Simulation summary

compound	space group	case	method	substitution energy E_sub [eV]
Li3PSe4	I-42m	Zn substituting for Li (site 2 of 2), 1 in 12	PBE+D3(BJ)	1.97